Computed values

| compound | space group | system | theory | result |
|---|---|---|---|---|
| tetragonal Ca4SbAsO | I4mm | at a temperature of 300 K | DFT (r2SCAN) | phononic part of the thermal conductivity 3.5 W m-1 K-1; isotopically pure lattice thermal conductivity 3.5 W m-1 K-1; phonon thermal conductivity for a grain size of 100 nm 2.4 W m-1 K-1; lattice contribution to the thermal diffusivity 2.2 mm²/s; heat capacity at constant volume (Cv) 1.58 MJ/(m³ K); heat-capacity-weighted mean anharmonic linewidth relative to frequency (%) 2.0 |
| tetragonal Ca2SrBaSb2O | I4mm | at a temperature of 600 K | r2SCAN+rVV10 | lattice thermal conductivity (κl) along [100] 2.4 W m-1 K-1; κ_lat (b axis) 2.4 W m-1 K-1; phonon thermal conductivity parallel to c 0.90 W m-1 K-1 |
| monoclinic Ta2MnCa2O8 | C2/c | at a temperature of 300 K | r2SCAN+U | lattice thermal conductivity (κl) along [100] 1.8 W m-1 K-1; κ_lat (b axis) 1.6 W m-1 K-1; phonon thermal conductivity parallel to c 2.8 W m-1 K-1 |
| triclinic YPSe3S | P-1 | at a temperature of 600 K | r2SCAN+rVV10 | phononic part of the thermal conductivity 0.94 W m-1 K-1; isotopically pure lattice thermal conductivity 0.95 W m-1 K-1; phonon thermal conductivity for a grain size of 100 nm 0.79 W m-1 K-1; lattice contribution to the thermal diffusivity 0.60 mm²/s; heat capacity at constant volume (Cv) 1.56 MJ/(m³ K); heat-capacity-weighted mean anharmonic linewidth relative to frequency (%) 3.6 |
| rhodochrosite (MnCO3) | - | at a temperature of 600 K | r2SCAN+U | lattice thermal conductivity (κl) along [100] 3.4 W m-1 K-1; κ_lat (b axis) 3.4 W m-1 K-1; phonon thermal conductivity parallel to c 3.2 W m-1 K-1 |
| trigonal CoLaTeO6 | P312 | at a temperature of 300 K | r2SCAN+U | lattice thermal conductivity (κl) along [100] 10 W m-1 K-1; κ_lat (b axis) 10 W m-1 K-1; phonon thermal conductivity parallel to c 8.2 W m-1 K-1 |
| rock-salt MgO | - | at a temperature of 600 K | DFT (r2SCAN) | phononic part of the thermal conductivity 26 W m-1 K-1; isotopically pure lattice thermal conductivity 27 W m-1 K-1; phonon thermal conductivity for a grain size of 100 nm 18 W m-1 K-1; lattice contribution to the thermal diffusivity 6.2 mm²/s; heat capacity at constant volume (Cv) 4.11 MJ/(m³ K); heat-capacity-weighted mean anharmonic linewidth relative to frequency (%) 2.0 |
| orthorhombic Rb2P2S6 | Immm | at a temperature of 300 K | r2SCAN+rVV10 | lattice thermal conductivity (κl) along [100] 1.3 W m-1 K-1; κ_lat (b axis) 0.51 W m-1 K-1; phonon thermal conductivity parallel to c 0.78 W m-1 K-1 |